Computed values

HSE06@PBE predicts that NbSn₂InO₆ (P4/mmm) (at the lattice parameters of InPb₂NbO₆) has a calculated smallest direct gap of 2.724 eV.
HSE06 predicts that ordered Mg₀.₅Cd₀.₅S (P3m1) (under 4 GPa) has a calculated smallest direct gap of 3.404 eV.
rev-vdW-DF2 gives Ti₂ZrBa₃O₉ (P4mm) (-1.2% uniaxial deformation along [100]) a calculated smallest direct gap of 2.108 eV.
HSE06@PBE predicts that Al₂YLaO₆ (R32) (+2% uniaxial deformation along [0001]) has a calculated smallest direct gap of 6.529 eV.
PBE predicts that WHfLi₂O₆ (R3) (+3% shear, axes [0001] and [11̄00]) has a calculated smallest direct gap of 3.147 eV.
LAK predicts that Al₂Sc₂YN₅ (R3m) (biaxially strained by -3% in the (0001) plane) has a calculated smallest direct gap of 1.372 eV.
GW (G₀W₀@PBE) predicts that cubic TiBaO₃ has a calculated smallest direct gap of 3.205 eV. As measured, TiBaO3 (Pm-3m) has a band gap of 3.41 eV (thermal gap from high-temperature equilibrium conductivity (above 600 C), conductivity minimum vs PO2).
HSE06@PBE gives ordered MoSe₀.₂₅Te₁.₇₅ (Pm) (biaxially strained by +1.5% in the (001) plane) a calculated smallest direct gap of 1.256 eV.